Calculated properties

With PET-MAD-S 1.6 (machine-learned potential), we obtain for orthorhombic ordered Be2Zr0.5Ti0.5 (space group No. 71) (+1% equibiaxial strain in (001), other strain components zero) (remark: without LO-TO splitting) a top optical phonon of 601 cm-1.
Calculations on triclinic V2O5 (vanadium pentoxide) (space group No. 2) (+2% [100] uniaxial strain) with HSE06+D3(BJ) yield a lowest optical phonon at the zone centre (negative if imaginary) of 75.39 cm⁻¹.
With DFT (PBEsol), we obtain for Na3WO3F3 (space group R3) (+1.2% uniaxial strain along [0001]) a static permittivity of 6.
With DFT (r2SCAN), we obtain for monoclinic Ba2BiTaO6 (+3% equibiaxial strain in (100)) a lowest optical phonon at the zone centre (negative if imaginary) of -108.0 cm⁻¹, a mean electronic relative permittivity of 5.180 and a long-wavelength refractive index (mean over directions) of 2.276.